Formula & Space group & System & Theory & Formation energy [eV] \\
\hline
W2Y4CaO12 & C2/m, #12 & neutral V_W defect, W-rich chemical potentials & r²SCAN & 4.03 \\
Pt2RuSb2As2Te2 & Pbca, #61 & neutral V_Sb defect, Sb-rich chemical potentials & r²SCAN+rVV10 & 3.41 \\
WTa3Zn2Ba6O18 & I4/mmm, #139 & neutral V_O defect, O-rich chemical potentials & r²SCAN & 5.79 \\
AlInLa2O6 & P21/c, #14 & neutral V_O defect, O-rich chemical potentials & HSE06 & 4.91 \\
SnAgBaKTe4 & I222, #23 & neutral V_Ag defect, Ag-rich chemical potentials & r²SCAN & 0.80 \\
AlGaFe6 & Cmmm, #65 & neutral V_Fe defect, Fe-rich chemical potentials & r²SCAN & 1.68 \\
Sr3NaSiS3 & P-42m, #111 & neutral V_S defect, S-rich chemical potentials & r²SCAN & 4.97 \\
Ir4BiPb3O14 & R-3m, #166 & neutral V_O defect, O-rich chemical potentials & r²SCAN & 0.33 \\